r2SCAN meta-GGA run on IrSiTi (Pnma) finished: energy of formation = -1.07 eV per atom
r2SCAN meta-GGA run on Al2OsTc (Fm-3m) finished: largest atomic moment = 0.58 μB, magnetisation = 0.00 T, size of the spin polarisation at Fermi level = 0.0 %, lead of parallel spins over the best other order = -7 meV per magnetic atom
r²SCAN, for one domain at 0 K run on CaGeP2Se6 (P21) finished: size of the longitudinal piezoelectric coefficient d along c = 0.0 pC/N
r2SCAN meta-GGA run on ordered TlI1.5Br0.5 (I4mm) finished: calculated band gap = 1.93 eV
r²SCAN+rVV10 run on B5CK (Pnma) finished: net moment = 0.00 μB per atom
r2SCAN meta-GGA run on CsK2Sb (Fm-3m) finished: electronic permittivity by r2SCAN = 6.09
r2SCAN meta-GGA run on C3Ca2Li2O9 (Amm2) finished: highest vibration at Γ, without the longitudinal shift = 1547 cm⁻¹, share of the strongest infrared line in the strength of all = 23 %, strength of the strongest infrared line = 2543 km/mol per formula unit, strength per volume of all the infrared lines = 60.01 km/mol per Å³
r²SCAN+rVV10 run on Be6F30GeK8Li6 (Pm-3) finished: net moment = 0.00 μB per atom
r2SCAN meta-GGA run on C2Si2Y3 (Cmmm) finished: density = 4.39 g/cm³, energy above competing phases = 75 meV/atom, cohesive energy = 5.89 eV/atom, states at Fermi level = 0.50 per eV per atom
r²SCAN+rVV10 run on AsPPd (Cc) finished: volume = 18.1 Å³ per atom
anisotropic Eliashberg theory in r²SCAN run on CuNb4Si (P4/mcc) finished: superconducting temperature by anisotropic Eliashberg theory in r2SCAN = 4.2 K
r2SCAN meta-GGA run on Na8Te3F2 (I-4m2) finished: energy of formation = -1.65 eV per atom
r²SCAN+rVV10 run on KNa2BP2 (C2/m) finished: net moment = 0.00 μB per atom
PBEsol, quasi-harmonic to first order run on Hg3IrTm4 (P4/mmm) finished: mean linear thermal expansion at 300 K by PBEsol = 14.9 10⁻⁶/K, mean linear thermal expansion from 300 to 1000 K by PBEsol = 15.0 10⁻⁶/K, mean Grüneisen parameter at 300 K by PBEsol = 2.23, thermal pressure coefficient at 300 K by PBEsol = 4.17 MPa/K
r2SCAN meta-GGA run on Na3AlF6 (P21/c) finished: net moment = 0.00 μB per atom
HSE06 hybrid DFT run on IN9Rb4 (I4/mmm) finished: calculated least direct gap = 5.27 eV